DFT results

Formula	Symmetry	Case	Method	Remark	Result
Ti₂LuB₄C (01-18) surface	R-3m	-	DFT (r2SCAN)	-	work function 4.0 eV
CdHgTe₂	I-42d	-	DFT (r2SCAN)	-	calculated band gap 0.3 eV
AuCuAgY₃Te₆	P3m1	-	strained cells' stresses (r2SCAN)	-	longitudinal modulus, as AMSET was given it 72 GPa
La2BiSbO4Se2	Amm2	(113) surface	DFT (r2SCAN)	-	surface energy 0.7 J/m²
SnTe₃O₈	Ia-3	start: r²SCAN	G0W0@r2SCAN	-	least direct gap by G0W0 from r2SCAN 5.49 eV; excess of the least direct gap over the band gap by G0W0 from r2SCAN 0.00 eV
Ag2InAlTe4	Pc	-	DFT (r2SCAN)	-	formation energy -0.4 eV per atom
BeI2	Ibam	carriers: electrons, per-atom: 0.1	DFT (r2SCAN)	-	superconducting temperature with 0.1 electrons per atom in r2SCAN 2.6 K; superconducting temperature by anisotropic theory with 0.1 electrons per atom in r2SCAN 3.8 K; electron-phonon coupling λ with 0.1 electrons per atom in r2SCAN 0.58; logarithmic mean energy of the phonons that couple with 0.1 electrons per atom in r2SCAN 13.8 meV
beta-SrCN₂	R-3m	-	DD-r2SCANH with spin-orbit coupling	-	calculated band gap 5.8 eV
PtCoFe₂ (101) surface	P4/mmm	-	DFT (r2SCAN)	-	surface energy 2.2 J/m²
Ga₄GeAs₃	P-43m	-	r2SCAN, from the Fermi surface	-	mean plasma frequency 3.90 eV
Mn2CoAl3	P4/mmm	-	phonons alone in PBEsol, with the spins held in order, at 300 K	relaxed again to a c axis 7% shorter than its try's	phonon-limited resistivity at 300 K 20.00 μΩ cm; phonon-limited mean free path of electrons at 300 K 10.5 nm
Ti₅Sc₂Ge₂N₁₀	P-3m1	-	DFT (r2SCAN)	-	net magnetic moment 0.0 μB per atom
In₇Cu₆N₆	P-4m2	-	a learned potential, on a structure that the potential relaxed and DFT didn't	-	volume by a learned potential, on a structure that it relaxed and DFT didn't 14.85 Å³ per atom; formation energy by a learned potential, on a structure that it relaxed and DFT didn't 0.054 eV per atom; energy above rivals by a learned potential, on a structure that it relaxed and DFT didn't 110 meV per atom
ScHfZrN3	I4mm	-	DFT (r2SCAN)	-	net magnetic moment 0.0 μB per atom
Y₂CaTe₃	Immm	-	r2SCAN+rVV10	-	net magnetic moment 0.0 μB per atom
Al₂Ga₃In	P4/mmm	-	DFT (PBEsol)	-	bulk modulus 60 GPa